First-principles data

formula; symmetry; method; result; observed
zinc-blende GaSb; F-43m; r2SCAN+rVV10; "mass density 5.59 g cm⁻³; atomization energy per atom 3.12 eV atom⁻¹"; density 5.6 g/cm³ (solid at its melting point), cohesive energy 138.9 kcal/mol, or 3.012 eV per atom (atomization energy per formula unit)
rhombohedral Ir₃Ga₂S₂; R3̄m; r2SCAN+rVV10; "mass density 11.61 g cm⁻³; ΔE vs. competing phases 159 meV per atom; atomization energy per atom 5.34 eV atom⁻¹; electronic density of states at the Fermi level N(E_F) 0.50 per eV per atom"; -
cuprite (copper(I) oxide); -; DFT (r2SCAN); "mass density 6.15 g cm⁻³; ΔE vs. competing phases 36 meV per atom"; density 6 g/cm³ (293 to 298 K)
anti-K2NiF4-type K₄OBr₂; -; r2SCAN+rVV10; "mass density 2.60 g cm⁻³; ΔE vs. competing phases 2 meV per atom; atomization energy per atom 3.01 eV atom⁻¹"; -
trigonal DyMg₂S₃; P3̄m1; r2SCAN+rVV10; "mass density 4.58 g cm⁻³; ΔE vs. competing phases 74 meV per atom; electronic density of states at the Fermi level N(E_F) 0.19 per eV per atom"; -
LiMgAu2Sn2; P-4m2; DFT (PBEsol); "mass density 8.53 g cm⁻³; electronic density of states at the Fermi level N(E_F) 0.40 per eV per atom"; -
monoclinic Li₅SiSb₄; C2/m; DFT (r2SCAN); "mass density 4.48 g cm⁻³; ΔE vs. competing phases 134 meV per atom; atomization energy per atom 2.64 eV atom⁻¹; electronic density of states at the Fermi level N(E_F) 0.17 per eV per atom"; -
monoclinic Sc₂SnS₅; C2/m; DFT (r2SCAN); "mass density 3.33 g cm⁻³; ΔE vs. competing phases 47 meV per atom; atomization energy per atom 4.77 eV atom⁻¹"; -
Ba4SrO4; I4mm; DFT (r2SCAN); "mass density 5.55 g cm⁻³; ΔE vs. competing phases 99 meV per atom; atomization energy per atom 4.78 eV atom⁻¹; electronic density of states at the Fermi level N(E_F) 0.30 per eV per atom"; -
tetragonal Pd₈SiS; P4̄; DFT (r2SCAN); "mass density 10.19 g cm⁻³; ΔE vs. competing phases 23 meV per atom; atomization energy per atom 4.38 eV atom⁻¹; electronic density of states at the Fermi level N(E_F) 0.49 per eV per atom"; -
CaCo2Sb2O8; Cmc21; r2SCAN+U; "mass density 5.31 g cm⁻³; ΔE vs. competing phases 90 meV per atom"; -
orthorhombic FeTeO₃; Pnma; r2SCAN+U; "mass density 6.10 g cm⁻³; ΔE vs. competing phases 56 meV per atom"; -